| compound | system | functional | remark | shortest distance from the molecule's O to the surface's Al [Å] | height of the precursor's Mo above the undisturbed layer's top heavy atom [Å] | net Bader charge of the adsorbed molecule [e] |
|---|---|---|---|---|---|---|
| non-crystalline Al₂O₃ with 7.2 surface OH groups per square nanometer | Mo(CO)6 adsorbed on a full inhibitor layer of benzenethiol (bound by PhSH + OH* → C6H5S* + H2O; 2.7 per nm²), less one molecule per cell,, 1.11 nm² surface unit cell | r2SCAN+rVV10 | a better pose may have been missed; one patch of a glass that a learned potential made; the slab has a lower form | 2.27 | 1.3 | -0.05 |